compound; case; method; remark; initial-state energy (molecule next to the bond) referenced to the free gas and the bare glass [eV]
amorphous hydrogenated silicon carbide (a-SiC:H) containing 42 at.% hydrogen (Si40C44H60 model); reaction Si-C + H2O → Si-OH + H-C of one molecule with one Si-C bond, attack at Si in 4-fold C coordination, breaking a typical 1.88 Å bond to C, which has 2 H and 2 Si nearest neighbors and bond angles of 107°, 108° and 111° with that bond; r²SCAN+rVV10; "not checked against measurements; the glass is a bond-switching model"; -0.44